First-principles data

According to r2SCAN+rVV10, the C/Cu(100) adsorption system (θ_C = 1/4 ML) (remark: the added element's arrangement is assumed) has an E$_{d}$ − E$_{F}$ (outermost-layer Cu atoms) of -3.12 eV. According to GGA-PBEsol, a pseudomorphic double layer of copper on the (111) surface of rhodium (remark: the added element's arrangement is assumed) has an E$_{d}$ − E$_{F}$ (outermost-layer Cu atoms) of -2.29 eV.